gas-phase reaction InMe2(CF3) → InMe2 + CF3 by a collision-limit estimate on PBE0-D3(BJ) (remark: not checked against measurements) => log10 of the upper-bound first-order rate constant (s⁻¹) in the high-pressure limit at 200 °C -9.6, log10 of the upper-bound first-order rate constant (s⁻¹) in the high-pressure limit at 300 °C -4.7, log10 of the upper-bound first-order rate constant (s⁻¹) in the high-pressure limit at 400 °C -1.2
reaction SiI2OCH(CH2N(CH3)2)(CH3)* → SiIOCH(CH2N(CH3)2)(CH3)* + I* on Ni/Si-terminated NiSi(010) (axes b < a < c) by harmonic transition-state theory on rev-vdW-DF2 (remark: this method missed its lab check on barriers; the surface itself rearranges; a lower minimum than the products' lies just after the saddle) => log₁₀(k_−1/s⁻¹), reverse step, per site with θ = 1 for each reacting adsorbate, T = 300 °C 7.1
crystalline InGaZnO4 (R3m) at a substitutional Sb doping level of 3.1×10²¹/cm³ (Zn-site fraction 25%), crystal with Ga and Zn in separate layers, neutral periodic doping, lattice not relaxed after doping (undoped r2SCAN), site symmetry 1, without SOC by r²SCAN (remark: not checked against measurements; the host is distorted throughout the cell; another form is close in energy, and other methods may prefer it; the valence band edge is ill-defined) => shift on doping of the fourth-lowest level into which the valence band edge splits 0.389 eV, spectral weight of the fourth-lowest level into which the valence band edge splits 8 %
amorphous oxide of In and Zn in the atomic ratio 2:1, O atom (bonded to 4 In at 2.08 to 2.29 Å), sample 3, generated by quenching, no defect introduced by r2SCAN with semicore states (remark: such values missed their lab check; a learned potential made the glass) => NQCC C_Q for ¹⁷O 2.63 MHz
ordered Hf0.5Zr0.5O2 [Pc, monoclinic], Y-for-Zr substitution adjacent to a C-for-O substitution, polar orthorhombic phase, Hf and Zr in alternate (001) planes, charge +2, spin 1/2, on the O site with 2 Hf and 2 Zr at a mean 2.19 Å, about C1 symmetry, nucleus: O with 1 C at 1.39 Å, 2 Zr at 2.19 to 2.36 Å and 1 Hf at 2.27 Å, 1.39 Å from the atom with the most spin by PBEsol on HSE06 geometries => Fermi contact hyperfine coupling a_iso of ¹⁷O -4.56 MHz, ¹⁷O dipolar hyperfine coupling T (A∥ = a_iso + 2T) -13.4 MHz, ¹⁷O nuclear quadrupole coupling e²Qq/h -6.26 MHz, local spin population from Voronoi analysis 0.087 electrons
perovskite SrZrO3 with 1 C for Zr in 8 formula units, stress-free, space group P1, pseudocubic axes a ≤ b ≤ c by LDA (remark: not checked against measurements) => a-axis length 4.040 angstrom, b-axis length 4.041 angstrom, c 4.062 angstrom, V_cell/Z 66.28 Å3, mean octahedron–anion–octahedron bond angle 152.5 deg, maximum deviation of the cell angles from 90° 1.3 deg
wurtzite aluminum nitride, N self-interstitial adjacent to a N self-interstitial, charge 0, C1 symmetry, atom: the other of the defect's two N, with 2 N and 3 Al as neighbours by r²SCAN => Einstein wavenumber ν̃_E in the stiffest direction with the remaining atoms held fixed 1136 1/cm, ν̃_E (intermediate-stiffness axis, all other atoms fixed) 996 1/cm, Einstein wavenumber along the softest principal axis (all other atoms fixed) 463 1/cm
hydroxylated α-Al2O3(0001), with 15.3 bridging OH per nm², Ru atom (in a molecule with no bond to the surface; bonded to 10 C) of intact adsorbed Ru(EtCp)2, coverage 0.73 per nm² by r2SCAN ΔSCF on r2SCAN+rVV10 geometries (remark: its lab check passed, but had no case like this; its calibration, in a metal, may not carry over; less sure for a transition metal in a compound) => EB(Ru 3d5/2) (adsorbate-free surface E_vac = 0, calibrated to one experimental line) 284.71 eV
aqueous cleavage of the Si-H bond of SiH(CH3)2-H (a cluster model of hydrogen-rich SiC or SiCO) by water, model with 3 extra explicit waters, reacting directly in pure water without forming an adduct by LC-ωPBE-D3(BJ)/SMD//B3LYP-D4 (remark: this method missed its lab check; the change with temperature is unreliable) => log10 of the Eyring rate constant per bond (s⁻¹) in pure water at 80 °C -10.3, log10 of the Eyring rate constant per bond (s⁻¹) in pure water at 160 °C -7.5
cleavage of Si3H8* into SiH3SiHSiH3* + H* on a tetragonal WSi2(112) slab terminated by Si and pre-covered by 9.6 CO per nm², surface cell area 1.24 nm² by rev-vdW-DF2 (remark: this method missed its lab check on clean surfaces' barriers; the surface itself rearranges; the layer rearranges into a lower form than its reference; the layer has a lower arrangement that the search missed; counts from the reactant's rearranged layer; the top may be too high, as its layer is in a higher form than the reactant's; the search may have missed a lower arrangement of the layer; may include a further rebuilding of the surface; the layer is metastable; the top lies below the separated reactants or products) => activation barrier relative to the adsorbed reactant 1.35 eV
hafnium oxide [Pca21, orthorhombic], H in an interstitial position adjacent to a Ta-for-Hf substitution, q = -3, point group C1 by r²SCAN => H–Ta bond length at the defect 1.786 angstrom, total spin moment m_spin 1 μ_B
BN [F-43m], C on N's site next to Mg on B's site, charge -1, spin 1/2, about C3v symmetry, nucleus: B with 4 N at 1.54 to 1.57 Å, 3.73 Å from the atom with the most spin, mean of 3 alike by DD-PBE0 on HSE06 geometries => ¹¹B Fermi contact term A_iso 6.44 MHz, A_dip(¹¹B) (A∥ = A_iso + 2A_dip) 1.38 MHz, CQ(¹¹B) -0.19 MHz, local spin population from Voronoi analysis 0.009 electrons